DFT results

Within r2SCAN, rhombohedral K2Ca(TeO3)2 (space group No. 166) is found to have a quadrupole coupling size (O) of 6.37 MHz and a highest NQR line (O) of 1.90 MHz.